the (100) LiSrBi surface (space group P4/nmm, no. 129) (12.0 Å film) was studied in DFT-HSE06, where its calculated band-gap energy equals 0.7 eV.
A neutral vacant yttrium site (13-fold site) in Y$_{8}$CTe$_{4}$Se$_{3}$ (space group R$\bar{3}$m, no. 166) (32-atom cell) was studied in DFT-r2SCAN, where its DOS within ~0.4 eV of E$_{F}$ equals 0.318 states/eV per atom.
Within PBEsol+D3(BJ), KCuCl$_{2}$ (space group R$\bar{3}$m, no. 166) is found to have a calculated band-gap energy of 3.1 eV.
Cr3Si-type Mo$_{3}$Sn was studied in DFT-r2SCAN, where its DOS within ~0.4 eV of E$_{F}$ equals 0.566 states/eV per atom.
Within r2SCAN+D3(BJ)-ATM, the (100) KLiZnTe$_{2}$ surface (space group I$\bar{4}$m2, no. 119) (13.0 Å film) is found to have a CBM depth below vacuum of 2.7 eV.
Within HSEsol, a thin film exposing the (11$\bar{2}$0) face of La$_{4}$N$_{2}$O (about 9 Å thick (on the ordered crystal's own axes), with Gd for the outermost La) is found to have a calculated band-gap energy of 0.0 eV.
A neutral native titanium interstitial in Ba$_{2}$TiNbO$_{6}$ (space group P4/mmm, no. 123) (30-atom cell, from the pure elements) was studied in AM05 (remark: doubtful: it includes the strain energy of another functional's geometry), where its defect formation energy equals 4.4 eV.
Within r2SCAN+SOC, the (10$\bar{1}$0) La$_{3}$CSb surface (space group P6$_{3}$/mmc, no. 194) (6.0 Å film) is found to have a DOS within ~0.2 eV of E$_{F}$ of 1.079 states/eV per atom.
Within mBEEF, In substituting for Ga in Zr4GaSi (space group I422) (1 in 4) is found to have a DOS within ~0.4 eV of E$_{F}$ of 0.818 states/eV per atom.
Within DFT-r2SCAN, TaV$_{2}$Rh$_{3}$Ni$_{6}$ (space group C2/m, no. 12) is found to have a K$_{0}$ of 251 GPa.
Within DFT-r2SCAN, CsAuSe$_{3}$ (space group C2/c, no. 15) is found to have a heat of formation of -0.6 eV/atom.
the (100) TiTaNb surface (space group I4mm, no. 107) (4.9 Å film) was studied in DFT-r2SCAN, where its calculated band-gap energy equals 0.0 eV.
A neutral Rh-on-Co antisite in RhCoAl2 (space group Fm-3m) (32-atom cell) was studied in HSE12s (remark: doubtful), where its DOS within ~0.4 eV of E$_{F}$ equals 0.235 states/eV per atom.
A neutral native sulfur interstitial in Ni$_{6}$AgS$_{8}$ (space group R$\bar{3}$, no. 148) (30-atom cell, from the pure elements) was studied in DFT-PBEsol, where its defect formation energy equals 1.5 eV.
Within DFT-PBEsol, a molybdenum atom occupying an aluminum lattice site in Ti$_{2}$AlN MAX phase (1 in 8) is found to have an energy of substitution of 1.5 eV.
Within HSE12s, the (010) Zr$_{3}$Ti$_{2}$N$_{5}$ surface (space group Immm, no. 71) (6.7 Å film) is found to have a calculated band-gap energy of 0.0 eV.